Computed values

YScNiRu in P4mm; DFT-r2SCAN; plasma frequency: 3.69 eV; rms Fermi velocity: 5.10 ×10⁵ m/s; resistivity times mean free path: 19.5 ×10⁻¹⁶ Ω m²; lowest plasma frequency: 3.14 eV; highest plasma frequency: 4.60 eV; resistivity times mean free path along best axis: 13.8 ×10⁻¹⁶ Ω m²
Sc6P2Te3Se in #12; DFT-r2SCAN; states at the Fermi level: 0.40 per eV per atom
Ni3Sn-type Rh3Mo; DFT-r2SCAN (remark: metallic, and in good metals electrons carry most of the heat); electronic thermal conductivity by Wiedemann Franz at 300 K: 37 W/(m K); bulk over shear modulus: 2.09; longitudinal sound speed: 6.36 km/s; transverse sound speed: 3.44 km/s; mean sound speed: 3.84 km/s; Debye temperature: 474 K; minimum lattice thermal conductivity: 1.3 W/(m K)
Bi4Pt3Sr3 in #220; r2SCAN+rVV10; bulk modulus: 63 GPa
ZnMn3CN in #164; DFT-r2SCAN; plasma frequency: 2.44 eV; rms Fermi velocity: 2.83 ×10⁵ m/s; resistivity times mean free path: 25.1 ×10⁻¹⁶ Ω m²; lowest plasma frequency: 1.81 eV; highest plasma frequency: 2.70 eV; resistivity times mean free path along best axis: 20.9 ×10⁻¹⁶ Ω m²
Co4Pd2Pt in Cmmm; DFT-r2SCAN; site moments (Pd): 0.27 μB; site moments (Pt): 0.33 μB
Fe3CrSn2P6O24 in #146; r2SCAN+U; mean Bader basin volume (Fe): 7.9 Å³; mean Bader basin volume (Cr): 7.4 Å³; mean Bader basin volume (Sn): 16.2 Å³; mean Bader basin volume (P): 2.8 Å³; mean Bader basin volume (O): 15.4 Å³
RuCoLaGe2 in #119; DFT-r2SCAN; formation energy: -0.61 eV/atom
V2Mn2Ga in I4mm; DFT-r2SCAN; formation energy: -0.26 eV/atom
ZrNi2Sr2S5 in #12; DFT-r2SCAN; elastic constant (C11): 95.0 GPa; elastic constant (C12): 49.1 GPa; elastic constant (C13): 45.6 GPa; elastic constant (C22): 122 GPa; elastic constant (C23): 30.1 GPa; elastic constant (C33): 104 GPa
BiAuAgPd in #216; DFT-r2SCAN; electrons per atom (filled shells, Bi 6s): 1.9; band centre from the Fermi level (filled shells, Bi 6s): -11.16 eV; electrons per atom (filled shells, Bi 6p): 3.3; band centre from the Fermi level (filled shells, Bi 6p): -4.10 eV
AlAgBrCl3 in #1; r2SCAN+rVV10; distance to the next valence band: 0.10 eV
Al3GaSc12 in #123; DFT-r2SCAN; theoretical band gap: 0.00 eV
Ru2NbAl in Fm-3m; DFT-r2SCAN; elastic constant (C11): 441 GPa; elastic constant (C12): 152 GPa; elastic constant (C44): 129 GPa
GaAg12Mg3 in #123; DFT-r2SCAN; interband ε2 (3 eV): 6.5; interband ε2 (5 eV): 3.4
CaAg2Ga5 in Immm; DFT-r2SCAN; states at the Fermi level per eV per atom of its element (Ca 3d): 0.18; states at the Fermi level per eV per atom of its element (Ag 4d): 0.053; states at the Fermi level per eV per atom of its element (Ga 4s): 0.056; states at the Fermi level per eV per atom of its element (Ga 4p): 0.25
AlFePt2 in #59; DFT-r2SCAN; colour CIELAB (L*): 80; colour CIELAB (a*): 0.00; colour CIELAB (b*): 3; colour CIELAB (C*): 4
ZnLa2O4 in #62; DFT-r2SCAN; electron mass (along b): 0.58 m_e; electron mass (along c): 0.66 m_e; electron mass (along a): 0.66 m_e
CaAlTeO6 in P-31c; DFT-r2SCAN; net magnetic moment: 0.11 μB/atom
AlAu4Ba2Ge3 in #115; DFT-r2SCAN; volume: 22.6 Å³/atom
perovskite NaSbO3 in Pnma; DFT-r2SCAN; energy above hull: 49 meV/atom; cohesive energy: 4.17 eV/atom; density: 5.67 g/cm³; formation energy with spin-orbit coupling: -1.731 eV/atom; vs observed: NaSbO3 (brizziite, R-3): density 4.95 g/cm³ (calculated from X-ray cell)
NbRb3Te2Se2 in #42; r2SCAN+rVV10 shifted to the HSE06 gap; refractive index at 589 nm (along a): 2.52; refractive index at 589 nm (along b): 2.88; refractive index at 589 nm (along c): 2.55
PuPb2CaO6 in #14; r2SCAN shifted to the HSE06 gap; theoretical onset above band gap: 0.17 eV; onset of direct absorption at 10 per μm: 3.64 eV; direct absorption at 589 nm: 0.00 per μm; efficiency of an ideal solar cell 0.5 μm thick by direct absorption: 8.4 %
C12H24MnN10O8 in #2; DFT-HSE06; theoretical least direct gap: 3.59 eV
MnSc3Hf3N8 in R-3m; DFT-r2SCAN; volume: 11.7 Å³/atom
C22H23ClN2O3 in #1; r2SCAN+rVV10; elastic constant (C45): -2.0 GPa; elastic constant (C46): -3.8 GPa; elastic constant (C56): -0.5 GPa
TlGdSe2O8 in #164, gadolinium-155 Mössbauer spectra; DFT-r2SCAN; isomer shift against a source in SmPd3 (Gd): 0.58 mm/s; quadrupole coupling (Gd): -1.56 mm/s; field gradient Vzz (Gd): -3.53 ×10²¹ V/m²; field gradient's asymmetry (Gd): 0.00
HoCe3Na4S8 in #166; DFT-r2SCAN; nearest neighbours (Ho–S): 2.77 Å; nearest neighbours (Ce–S): 2.85 Å; nearest neighbours (Na–S): 2.94 Å
Rh4CaSr in #216; DFT-r2SCAN; reflectance (450 nm): 57 %; reflectance (550 nm): 71 %; reflectance (633 nm): 70 %; reflectance (650 nm): 71 %
Al2Sr2BaP4 in #12; r2SCAN+rVV10; energy above hull: 120 meV/atom; cohesive energy: 4.16 eV/atom; density: 3.33 g/cm³
Al3Cr4Y2C3 in #15; DFT-r2SCAN; shear modulus: 104 GPa; Young's modulus: 244 GPa; Poisson ratio: 0.18; density: 5.04 g/cm³; hydrostatic bulk modulus: 126 GPa; universal anisotropy index: 0.05
La2Zn2Ge in C2/m; DFT-r2SCAN; field gradient Vzz (Ge): -3.69 ×10²¹ V/m²; field gradient's asymmetry (Ge): 0.89; quadrupole coupling size (Ge): 17.5 MHz; highest NQR line (Ge): 2.72 MHz